DFT results

crystal	symmetry	system	method	remark	top zone-centre optical mode [cm-1]
Cu3CdZn2O6	P3m1	-	r²SCAN	without LO-TO splitting	582
AlLaLi2O4	I-42m, tetragonal	-	PET-OMAD-S (machine-learned potential)	without LO-TO splitting	672
CaClI	C2/m	+3% uniaxial strain along [001], other dimensions held	rVV10	without LO-TO splitting	229
Fe2LaSi2	I4/mmm, tetragonal	-	PBEsol	without LO-TO splitting	426
BiNa2Cs	Pmmn, orthorhombic	-	optB88-vdW	without LO-TO splitting	179
4Ha-tantalum diselenide	-	-	rVV10	without LO-TO splitting	251
AgPdN2	P63/mmc, hexagonal	-	PBEsol	without LO-TO splitting	682
CuScOTe	P4/nmm, tetragonal	-	r²SCAN	without LO-TO splitting	521